formula, space group, functional, calculated band gap [eV]
Cd₂CuGaSe₄, No. 82, hybrid DFT (HSE06), 1.23